Computed values

When a neutral O vacancy (site 3 of 4) in Sn6GeO8 in P63mc (30-atom cell) is calculated with r2SCAN-L, the calculated largest energy gap near the Fermi level is 0.966 eV and the calculated energy gap between occupied and unoccupied states is 0.966 eV.
We ran rMGGAC on Ta₂ReS₅Se in Cm and found that its electronic DOS in a window of about ±0.2 eV centered on the Fermi energy is 0.367 states/eV per atom.
We ran HSE06 on a neutral O vacancy (next to 1 Ga) in ScInGa2O6 in Cm (30-atom cell, from the pure elements) and found that its defect formation energy is 4.64 eV.
We ran HSE12s on Mn<sub>2</sub>Ta<sub>2</sub>O<sub>7</sub>(110) in No. 12 (10.5 Å film) (remark: not the ground state) and found that its calculated bandgap is 4.57 eV.